DFT results

Calculations on the gas-phase reaction SiMe3(OEt) → SiMe3(OH) + C2H4 with ωB97M(2)//PBE0-D3(BJ) (remark: not checked against measurements) yield an activation enthalpy at 298 K (one step) of 268.5 kJ/mol. Calculations on the vapor-phase conversion of WCl6 to W(CH3N(CH3)NH)Cl5 by protonolysis with (CH3)2NNH2 (byproduct HCl) with PW6B95-D3(BJ)//ωB97X-D3(BJ) (remark: the same calculation in ωB97M-V missed its lab check on activation energies) yield an activation enthalpy at 298 K (from separated reactants, singlet path) of 55.6 kJ/mol. With r2SCAN-D4//PBE0-D3(BJ), we obtain for the gas-phase reaction Ge(Me-amd)2 + H2O → Ge(OH)(Me-amd) + HMe-amd (Me-amd: N,N'-dimethylacetamidinato) (remark: not checked against measurements; the barrier from the reactants' complex may be much higher) an activation enthalpy at 298 K (one step, from separated reactants) of 46.4 kJ/mol. With ωB97M(2)//PBE0-D3(BJ), we obtain for the gas-phase reaction Ru(MeCp)(dmpd) + H2 → Ru(dmpd)H + MeCpH (dmpd: 2,4-dimethylpentadienyl) (remark: not checked against measurements; the saddle lies below the separated products; oxidative addition wasn't searched) an activation enthalpy at 298 K (one step, from separated reactants) of 200.4 kJ/mol. With CCSD(T)//PBE0-D3(BJ), we obtain for the gas-phase reaction Ga(iPr-amd) + H2O → Ga(OH) + HiPr-amd (iPr-amd: N,N'-diisopropylacetamidinato) (remark: not checked against measurements; the saddle lies below the separated products; the reactants first form a complex; the barrier from the reactants' complex may be much higher) an activation enthalpy at 298 K (one step, from separated reactants) of -14.4 kJ/mol. Calculations on the gas-phase reaction MoHCl3(NCMe)2 → MoCl2(NCMe)2 + HCl (NCMe: acetonitrile) with ωB97M-V//PBE0-D3(BJ) (remark: not checked against measurements; the products need a change of spin) yield an activation enthalpy at 298 K (one step) of 143.2 kJ/mol, a Gibbs energy of activation at 298 K and 1 bar (one step) of 137 kJ/mol, a Gibbs energy of activation at 500 K and 1 bar (one step) of 134 kJ/mol and a Gibbs energy of activation at 700 K and 1 bar (one step) of 132 kJ/mol. Calculations on the homogeneous gas-phase protolytic reaction between SiHCl3 and HN(CH3)2 producing SiCl3N(CH3)2 and H2 with PBE0-D3(BJ)//ωB97X-D3(BJ) (remark: the same calculation in ωB97M-V missed its lab check on activation energies) yield an activation enthalpy at 298 K (from separated reactants, singlet path) of 107.3 kJ/mol. Calculations on the gas-phase reaction InMe2(NHEt) → InMe2(NH2) + C2H4 with ωB97M-V//PBE0-D3(BJ) (remark: not checked against measurements) yield an activation enthalpy at 298 K (one step) of 266.6 kJ/mol, a Gibbs energy of activation at 298 K and 1 bar (one step) of 267 kJ/mol, a Gibbs energy of activation at 500 K and 1 bar (one step) of 267 kJ/mol and a Gibbs energy of activation at 700 K and 1 bar (one step) of 268 kJ/mol.